Compound & System & Method & Formed Hf-O bond length in the final state (FS) [Å] \\
\hline
hydroxylated monoclinic HfO2(-111) surface with terminal and bridging OH densities of 2.3 and 2.3 nm⁻², respectively & reaction O-Hf(NMe2)3* + O → O-HfO(NMe2)2* + NMe2 (ligand's substitution by a radical; following O-H* + Hf(NMe2)4 → O-Hf(NMe2)3* + HNMe2; the grafted Hf is bonded to two O of the surface), 1.31 nm² surface cell & r2SCAN+rVV10 & 2.01 \\